DFT results

formula  space group  system  method  remark  result
hydrogenated amorphous silicon carbonitride (SiCN:H) with 21% H (modelled as Si46N32C26H28)  -  reaction Si-C + NH3 → Si-NH2 + H-C of one molecule with one Si-C bond, at one 1.9 Å bond picked as typical, with the attacked Si bonded to 2 N and 2 C, and the leaving C to 2 H and 2 Si at angles of 107°, 110° and 112° to the bond  transition-state theory on r2SCAN+rVV10  not checked against measurements; the glass is a bond-switching model; other bonds change too; this glass's gap and easiest reactions may be those of defects; the highest of 2 saddles; includes the molecule's move from another atom, where it may react more easily; a higher saddle may lie on the way; no tunnelling or back reaction  log10 rate coefficient (s⁻¹, molecule already at the bond, 400 °C) 7.9; log10 rate coefficient (s⁻¹, molecule already at the bond, 900 °C) 10.1
(Y, P)-codoped t-Hf0.5Zr0.5O2 (P42/nmc) with dopants on 9.38% and 9.38% of cation sites, respectively  -  fully relaxed, single Hf13Zr13Y3P3O64 SQS  HSE06 on r2SCAN+rVV10 geometries  not checked against measurements; the tetragonal cell is distorted, and is tetragonal only on average  theoretical band gap (counting any defect levels) 5.64 eV
second transition state in the aqueous cleavage of the Ge-Ge bond of GeH(GeH3)(SiH3)-GeH3 (a cluster model of SiGe) by F⁻  -  3 further explicit waters, etchant at 1 mol/L, direct path with no adduct; at this point: Ge-O forms and H transfer  B3LYP-D4/C-PCM  -  length of the Ge–Ge bond to the leaving group 4.295 Å; magnitude of the imaginary wavenumber 1374 1/cm; length of the partially formed Ge-O bond 2.147 Å; angle θ between the incipient bond and the bond to the leaving group (LG) 43 degrees
aq. H2O2 oxidation of Si(OH)3-GeH3 (Si-Ge bond, SiGe cluster model)  -  3 additional explicit water molecules, 1 M etchant, stepwise oxidation  PBE0-D3(BJ)/SMD//B3LYP-D4  this method missed its lab check; in ωB97M-V/SMD it lies below a neighboring minimum, so is no barrier from that side  Gibbs free energy of the first transition state (Si-O bond formation and H transfer) relative to the separated reactants at 25 °C 67.0 kJ/mol
N on O's site in amorphous In-Ga-Zn oxide (In:Ga:Zn = 3:1:2)  -  at an O site originally bonded to In at 2.10 Å, In at 2.18 Å, In at 2.21 Å, In at 2.27 Å, Fermi level at the conduction band minimum, against ½N2 and ½O2  HSE  a learned potential made the glass; not checked against measurements, and a related check on crystals missed; one site in one model; includes a lasting rearrangement of the glass  E_f (q = +1) 5.36 eV
reaction Al(C2H5)2(Cp)* → Al(C2H5)2* + (Cp)* on Al-terminated θ-CuAl2(001)  -  -  optB88-vdW//rev-vdW-DF2  this method puts whole depositions too far uphill  reaction energy at infinite separation of the adsorbed species -0.31 eV
Cl occupying the oxygen site in amorphous 1:3:2 In-Ga-Zn oxide  -  charge -1, as a chloride ion, with two electrons trapped near it, with Cl bonded to Ga at 2.22 Å, Zn at 2.69 Å  r²SCAN  a learned potential made the glass  harmonic frequency of the defect's highest localized mode with the host clamped 296 1/cm; net atomic charge of that Cl from Bader analysis -0.66 e
tetragonal Os2Al3  I4/mmm  Os-on-Al antisite defect (Os_Al), 4-fold Wyckoff position with 4mm site symmetry  PBEsol + dilute-defect thermodynamics  not checked against measurements; uses lower magnetic states in which it wasn't relaxed  Arrhenius formation energy at 300 °C at exact stoichiometry 1.87 eV; apparent defect formation energy at 300 °C, 0.2 at.% excess Al 3.23 eV; apparent defect formation energy at 300 °C, 0.2 at.% excess Os 0.51 eV
rhombohedral VF3  R-3c  -  rev-vdW-DF2  open d shells are described poorly without a U; only collinear orders in a small cell were searched  net moment m per formula unit 2 Bohr magnetons; maximum local magnetic moment 1.84 Bohr magnetons
AlCl3 adsorbed on fluorinated anatase TiO2(001), with 4.7 terminal F per nm²  -  coverage 0.78 per nm², intact  HSE06-D3//r2SCAN+rVV10  not checked against measurements; the real surface's reconstruction is left out  Ead referenced to 0.5 Al2Cl6 -0.90 eV
aluminum–technetium neutral-atom pair in isolation  -  classical trajectories on the repulsive branch of the lowest potential curve found, at the stated c.m. energy  scalar-relativistic Hartree-Fock  not checked against measurements  diffusion cross section at 100 eV 3.75 Å²; diffusion cross section at 300 eV 2.21 Å²; diffusion cross section at 1000 eV 1.07 Å²; diffusion cross section at 3000 eV 0.508 Å²
cubic ZrCu2Zn  Fm-3m  r2SCAN-optimized geometry  LAK  -  ballistic conductance per unit area across the (001) plane 0.461 ×10¹⁵ S/m²; ballistic conductance per unit area across the (110) plane 0.486 ×10¹⁵ S/m²; ballistic conductance per unit area across the (111) plane 0.504 ×10¹⁵ S/m²
AlMe3 adsorbed on aminated monoclinic HfO2(001), with 3.8 bridging NH2 and 3.8 bridging OH per nm²  -  associative (non-dissociative) adsorption at 0.95 nm⁻²  RPBE-D3//r2SCAN+rVV10  not checked against measurements; the surface is metastable, as it has a lower form  adsorption energy referenced to half a gas-phase Al2Me6 dimer -0.92 eV
Sn-alloyed anatase TiO2 with 1 Sn on the Ti sublattice per 8 formula units  -  (101)-oriented film under +2% biaxial strain, space group Cm  GGA-PBEsol  not checked against measurements  energy of the strained cell relative to the stress-free cell 23.3 meV per formula unit; ⟨σ∥⟩ (tension positive) 5.2 GPa
O-transfer step from adsorbed OBO to the Rh(111) surface, OBO* → BO* + O*  -  -  harmonic transition-state theory on optB88-vdW//rev-vdW-DF2  the same calculation in rev-vdW-DF2 missed its lab check on barriers  200 °C forward rate constant, log10(k/s⁻¹) -2.7; 300 °C forward rate constant, log10(k/s⁻¹) 0.0; 400 °C forward rate constant, log10(k/s⁻¹) 1.9; log10 of the backward rate constant in site⁻¹ s⁻¹ at 300 °C and unit coverages 4.4
non-crystalline HfSiO4  -  one He atom, solute at rest in its lowest-energy site in one amorphous cell, centred 3.04 Å from the nearest atom of the solute-free host, minimum solute–host separation r(He–O) = 3.04 Å  r2SCAN+rVV10  a learned potential made the glass  highest harmonic frequency of the guest (host atoms fixed) 110 1/cm; rigid-host harmonic frequency ω of guest mode 2 (in descending order of frequency) 80 1/cm